DFT results

Q: What does r2SCAN meta-GGA give for Cs₂Be₂(SO₄)₃ (space group Cm, monoclinic)?
A: The electronic permittivity by r2SCAN is 2.24.

Task: estimate the r2SCAN meta-GGA result for Nb₂Mo₂N₃ (space group R3̄m, rhombohedral) (NM calculation).
Answer: density 8.79 g/cm³, cohesive energy 6.39 eV/atom and states at Fermi level 0.30 per eV per atom

Task: estimate the G0W0 with the Bethe-Salpeter equation (from r²SCAN) result for K₂NiO₃ (space group Pnma, orthorhombic).
Answer: energy of the lowest direct exciton by G0W0 and the Bethe-Salpeter equation 1.57 eV and binding energy of the lowest singlet exciton on G0W0's levels 1.72 eV

Q: What does r²SCAN+U give for NaFe₂O₄ (space group P1̄, triclinic)?
A: The net magnetic moment is 0.00 μB/atom.